Simulation summary

RPBE gives Mn diffusion along the coincidence interface between Cu (111) and the N-terminated (0001) face of WC-type TaN (4:3 surface unit cells, twist angle 30°, in-plane strain in TaN of -0.6% and -0.6%) (remark: the same calculation in r2SCAN missed its lab check; an idealized interface) an energy of Mn in the substitutional position above its ground-state configuration there of 0.00 eV and an energy of the Mn–vacancy complex on Cu sites above the most stable Mn configuration there of 0.18 eV.